Calculated properties

[DFT-r2SCAN] extra Al atom in amorphous hydrogenated SiC (SiC:H) containing 42% H, defect charge +3, E_F at mid-gap, mean over cells (lowest-energy site in each) (remark: not checked against measurements; the glass is a bond-switching model): incorporation energy with respect to bulk Al = 5.49 eV, E_sol (ref. free Al atom) = 1.90 eV
[a collision-limit estimate on ωB97M-V//PBE0-D3(BJ)] gas-phase reaction AlH2(OMe) → AlH(OMe) + H (remark: not checked against measurements): maximum possible log10 k∞ at 200 °C, k∞ in s⁻¹ = -23.0, maximum possible log10 k∞ at 300 °C, k∞ in s⁻¹ = -16.1, maximum possible log10 k∞ at 400 °C, k∞ in s⁻¹ = -11.2
[DFT-PBEsol] calcium- and titanium-codoped wurtzite AlN, with 25% and 25% of cation sites occupied, respectively, zero pressure, one Al24Ca12Ti12N48 SQS (remark: the same calculation in HSE06 missed its lab check): calculated band gap E_g (counting any defect levels) = 1.40 eV
[harmonic transition-state theory on rev-vdW-DF2] Zn(C2H5)2(a) → Zn(C2H5)(a) + C2H5(a) on the copper (111) surface (remark: this method missed its lab check on barriers; it probably has a faster way to split; no saddle, as the path falls straight to the products; a reactant or product has no intact minimum): log10(k_rev/s⁻¹) at 300 °C, per site at unit coverages = 9.5
[PBE0-D4//rev-vdW-DF2] gaseous Nb2Cl10 in the saturated vapor over solid Nb2Cl10, molecular crystal, SG C2/m, 3 f.u./primitive cell (remark: the same calculation in rev-vdW-DF2 missed its lab check on differences between like compounds; melting and decomposition are ignored): equilibrium mole fraction at the temperature corresponding to a vapor pressure of 1 mmHg = 3e-05
[RPBE//r²SCAN+rVV10] fluorinated (-111) facet of m-HfO2 carrying 18.3 F per square nanometre, reaction Hf(NH3)* + NH3(g) → Hf(NH3)2* at a top Hf atom (originally bonded to already come out onto the surface, 6.3 Å from its site, and has 6 F), on a reconstructed surface, cell area 1.31 nm² (remark: not checked against measurements; the surface has many rebuilt forms, and lower ones may exist; the surface is metastable, as it has a lower form): reaction energy ΔE for taking up the ligand = -1.16 eV
[PBE0-D3(BJ)//ωB97X-D3(BJ)] reaction BH(NH2)(g) → B(NH2)(g) + H(g) (remark: not checked against measurements): bond dissociation energy at 0 K = 3.14 eV
[LAK on r²SCAN geometries] gallium zinc oxide (amorphous, 1 Ga per 2 Zn), Zn atom (neighbours O at 1.87, 1.93 and 1.94 Å; nearest metal Ga at 2.79 Å; 1.6 Å from the defect) at an O vacancy (charge +1; the missing O was bonded to 1 Ga and 2 Zn; nearest metals Zn at 1.6 Å, Ga at 1.8 Å, Zn at 2.4 Å, Ga at 3.2 Å and Zn at 3.4 Å) (remark: a learned potential made the glass; this form is never the stable one in HSE06): s-projected atomic spin population (PAW sphere) = 0.022 electrons, spin-up minus spin-down p occupancy of the atom's PAW sphere = 0.046 electrons, local d spin magnetization in the PAW sphere = 0.018 electrons
[rev-vdW-DF2] SiHCl3 adsorbed on Si/Ti-terminated Ti5Si3(0001) (remark: the program warned about an electronic state): adsorption-induced change in zero-point energy = -0.02 eV, Bader charge on the adsorbate (net) = -1.19 e, adsorption-induced work function change at a coverage of one adsorbate per 1.44 nm² = 0.45 eV, largest harmonic frequency of the adsorbed species = 1427 cm-1
[r²SCAN+rVV10//rev-vdW-DF2] dissociation of adsorbed SiH2N(C(CH3)(NCH(CH3)2))(CH(CH3)2) into adsorbed iPr-amd and adsorbed SiH2 on Ni/Si-terminated NiSi(111), iPr-amd: N,N'-diisopropylacetamidinate (remark: not checked against measurements): ΔE of reaction with adsorbates at infinite separation = -0.53 eV
[r²SCAN with HSE06 band edges] cubic Dy2O3, Mg in an interstitial position, under the most favourable growth conditions for the dopant, Δμ_Mg = 0 eV relative to the elemental phase (remark: a lower state may be missing; the guest's 4f shell is frozen; not checked against measurements): formation energy in the +2 charge state with the Fermi level at the valence band maximum = -5.64 eV, formation energy ΔE_f with the Fermi level at the center of the bandgap = -0.19 eV
[LAK] interstitial H atom in a stack of amorphous HfO2 between two W(110) electrodes, with 6.2 excess O atoms per nm², 3.8 Å deep in the electrode from interface 1, areal density 8.8×10¹³ cm⁻² (remark: one site in one model): Q_Bader(H) = -0.66 e
[r²SCAN+rVV10] a 3-atom Co cluster on monolayer 1T-HfS2, lowest heaped or upright form: minimum intra-cluster Co-Co bond length = 2.26 Å, shortest bond length to surface S = 2.16 Å, cluster net charge from Bader analysis = 0.75 e, Hirshfeld-partitioned net spin moment on the supported cluster = 5.5 Bohr magnetons, binding energy of the cluster to the surface, relative to the free cluster in the same frozen geometry (positive if bound) = 4.70 eV
[HSE06 on r²SCAN+rVV10 geometries] antipolar orthorhombic (Pbca) HfO2 with La on 6.25% of the cation sites, Ce on 3.12% of the cation sites and compensating vacancies on 1.56% of the O sites, stress-free, one quasi-random Hf29La2CeO63 cell (remark: not checked against measurements): energy relative to the polar o-phase (Pca2_1) = -5.5 meV per formula unit
[DFT-r2SCAN] amorphous InGaZnO_x (In/Ga/Zn molar ratio 1/3/2), Ga atom (bonded to 4 O; 3.45 Å from the defect) at interstitial H (charge -1; as a hydroxyl; nearest metals Ga at 2.4 Å, Ga at 2.5 Å, Ga at 2.5 Å, Ga at 2.7 Å and In at 3.3 Å) (remark: such values missed their lab check; a learned potential made the glass; it may ionize in a larger cell; metals trap two of the electrons, and in HSE06 such forms are almost never as stable as charge +1): gallium-71 quadrupolar coupling C_Q = 17.7 MHz, η (EFG) = 0.17
[DFT-r2SCAN] amorphous InGaZnO4 of low density (4.75 g/cm³), In atom (bonded to 5 O; 3.90 Å from the defect) at an O vacancy holding one H (charge -1; as H on metal; the missing O was bonded to 2 In and 1 Ga; nearest metals Ga at 1.9 Å, In at 2.0 Å, In at 2.2 Å, Zn at 3.3 Å and Zn at 3.4 Å) (remark: such values missed their lab check, which had only other elements; a learned potential made the glass; the structure isn't a minimum in HSE06; metals trap two of the electrons, and in HSE06 such forms are almost never as stable as charge +1): ¹¹⁵In nuclear quadrupole coupling constant (C_Q) = -249 MHz, η (EFG) = 0.68